Calculated properties

With r²SCAN, we obtain for the orthorhombic Ga12Zn5O2N14(010) surface (space group Imm2, #44) a specific surface energy of 0.91 J m-2.

Calculations on rhombohedral Fe14MnTi6Si7 (space group R-3, #148) (double counting: fixed, bands: r2scan, kelvin: 600) with r2SCAN+DMFT at 600 K with a fixed double counting yield a resistivity change with the assumed scattering rate scaled by 0.1 of 26 % and a paramagnetic DMFT electronic thermal conductivity at 600 K of 0.9 W m⁻¹ K⁻¹.

Calculations on monoclinic AlCu4Si (space group P21/m, #11) with r²SCAN yield a shear modulus of 73 GPa and an E-modulus of 189 GPa.

Calculations on rhombohedral Cr3Mg16S19 (space group R3, #146) with r²SCAN yield a cell volume per atom of 17.4 Å^3/atom.

Calculations on monoclinic Al2Ge2O7 (space group P2/m, #10) with r²SCAN yield a magnetic moment of 0.00 Bohr magnetons per atom.

Calculations on rutile SnO2 (space group P42/mnm, #136) with r²SCAN yield a static dielectric constant κ of 11.1. In experiments on SnO2 (P42/mnm), the static permittivity is 9 (ceramic).

Calculations on tetragonal CdAg2SiO4 (space group I-4, #82) with r²SCAN yield a cell volume per atom of 13.3 Å^3/atom.

Calculations on 1T-SnS2 with HSE yield a calculated Eg of 2.32 eV. Measurements on SnS2 (P-3m1) find a band gap of 2.22 eV (CdI2 type, single crystal, 300 K, indirect, allowed transitions, optical absorption).

Calculations on monoclinic GaCd2F7 (space group P21/c, #14) with r²SCAN yield a magnetic moment of 0.00 Bohr magnetons per atom.

Calculations on orthorhombic CdCs2SiO4 (space group C2221, #20) with r2SCAN+rVV10 yield a formation energy per atom of -2.25 eV atom⁻¹.

Calculations on the monoclinic SnGaInCdN4(230) surface (space group Pc, #7) with r2SCAN+rVV10 yield a specific surface energy of 1.70 J m-2.

With r2SCAN+rVV10, we obtain for trigonal GeSb2 (space group P-3m1, #164) a formation energy per atom of 0.14 eV atom⁻¹.